formula; space group; system; functional; remark; result
orthorhombic Nb3Mn2Si3; Cmcm, No. 63; -; DFT (r2SCAN); -; bulk modulus 172 GPa
orthorhombic MgBe2Te3; Cmc21, No. 36; -; DFT (r2SCAN); -; theoretical band gap 2.86 eV
triclinic CsAuSn15Te15; P1, No. 1; -; r2SCAN+rVV10; -; "density 6.47 g/cm³; cohesive energy 3.23 eV/atom"
tetragonal Th2HgTe; I4/mmm, No. 139; -; r2SCAN+rVV10; -; theoretical band gap 0.00 eV
rhombohedral Sc4C2SBr; R-3m, No. 166; -; DFT (r2SCAN); -; magnetic moment 0.00 μB/atom
trigonal InNbBO3N; P3, No. 143; -; hybrid DFT (HSE06); -; theoretical band gap 1.20 eV
Nd3BeAlS7; P63; -; DFT (r2SCAN); 4f levels left out; theoretical band gap 2.47 eV
Mg3ZnTe4; P3m1; -; r2SCAN+rVV10; -; formation energy -0.82 eV/atom
monoclinic CuFeMo2O8; C2/c, No. 15; -; r2SCAN+U; -; "shear modulus 28 GPa; Young's modulus 71 GPa"
tetragonal KCa2Au4; I4/mmm, No. 139; (110) facet; DFT (PBEsol); -; work function 2.64 eV
ScPt4; P4/m; -; DFT (r2SCAN); -; "density 17.46 g/cm³; energy above competing phases 20 meV/atom; cohesive energy 6.23 eV/atom; states at Fermi level 0.88 per eV per atom"
BiCu3Al4O12; Im-3; -; DFT (r2SCAN); -; bulk modulus 229 GPa
MgAl2GeAs4; I-42m; -; r2SCAN+rVV10; -; formation energy -0.47 eV/atom
tetragonal YPd4AgHg; I-4m2, No. 119; (001) facet; DFT (r2SCAN); -; surface energy 1.18 J/m2
triclinic Ge34Sb5; P-1, No. 2; -; r2SCAN+rVV10; -; bulk modulus 62 GPa
Sr2RuTaO6; P21/c; -; DFT (r2SCAN); -; volume 12.6 Å³/atom